Calculated properties

| Compound | Space group | Case | Functional | Remark | Result |
|---|---|---|---|---|---|
| Ba3Pd20O40 | Cm | - | DFT-r2SCAN | - | V/N 12.4 Å3/atom |
| Rh5Sr8(111) | No. 221 | a half layer of Rh termination above 4 Sr | DFT-r2SCAN | - | shift of the outer Rh atoms toward the vacuum, relative to the slab midplane -0.97 Å |
| ordered CdSe0.5S0.5 | No. 115 | Se(Cd) | r2SCAN+rVV10 with HSE06 band edges | further charges may be stable | 300 K emission peak width (FWHM) for capture of a CBM electron by the +1 charge state 0.41 eV |
| chalcopyrite MgGeP2 | - | Mg(Ge) | r2SCAN with HSE06 band edges | further charges may be stable | unpaired-electron count n_unp at a net charge of -1 1; unpaired-electron count n_unp at a net charge of -2 0.00 |